Computed values

| Formula | Method | Reacting Hf-I bond length in reactant 1 [angstrom] | Mayer bond order (MBO) of the reactive Hf–I bond in the first reactant | Hirshfeld partial charge on the Hf atom of the first reactant [e] | Reacting Ga-C bond distance in reactant 2 [angstrom] | MBO of the reacting Ga–C bond in reactant 2 | Hirshfeld charge of the gallium atom in the second reactant [e] |
|---|---|---|---|---|---|---|---|
| gas-phase ligand-exchange reaction HfI<sub>4</sub> + Ga(CH<sub>3</sub>)<sub>3</sub> → Hf(CH<sub>3</sub>)I<sub>3</sub> + Ga(CH<sub>3</sub>)<sub>2</sub>I | ωB97X-D3(BJ) | 2.64 | 1.26 | 0.39 | 1.97 | 1.03 | 0.52 |